diamond cubic Si, defect pair of a hydrogen interstitial defect and gold on a lattice site (H_i–Au_Si), charge 0, spin 1, about Cs symmetry, nucleus: Si with 4 Si at 2.36 to 2.37 Å, 6.01 Å from the atom with the most spin, mean of 2 alike; PBEsol on HSE06 geometries (remark: the ground state is unsure; the isotropic part lacks core polarization); isotropic ²⁹Si hyperfine coupling a -9.88 MHz; axial ²⁹Si hyperfine coupling b (A∥ = a + 2b) -2.12 MHz